VMn<sub>3</sub>Rh<sub>4</sub> (Pmmm, No. 47); DFT (r2SCAN); ρλ along the worst axis: 29.1 ×10⁻¹⁶ Ω m²; transport spin polarization: 27 %
LiNiGa (P6<sub>3</sub>/mmc, No. 194); DFT (r2SCAN); ρλ along the worst axis: 8.56 ×10⁻¹⁶ Ω m²
Li<sub>2</sub>PaPt<sub>2</sub> (R-3m, No. 166); DFT (r2SCAN); ρλ along the worst axis: 15.9 ×10⁻¹⁶ Ω m²
MoRhCu (Imm2, No. 44); DFT (r2SCAN); ρλ along the worst axis: 15.7 ×10⁻¹⁶ Ω m²
CuAl (P4/nmm, No. 129); DFT (r2SCAN); ρλ along the worst axis: 14.2 ×10⁻¹⁶ Ω m²
LiTmSn (P6<sub>3</sub>mc, No. 186); DFT (r2SCAN); ρλ along the worst axis: 66.5 ×10⁻¹⁶ Ω m²
Ti<sub>2</sub>TaMo<sub>3</sub> (Cmmm, No. 65); DFT (r2SCAN); ρλ along the worst axis: 5.89 ×10⁻¹⁶ Ω m²
Ca<sub>2</sub>Ni<sub>4</sub>GeSi (P-3m1, No. 164); DFT (r2SCAN); ρλ along the worst axis: 37.0 ×10⁻¹⁶ Ω m²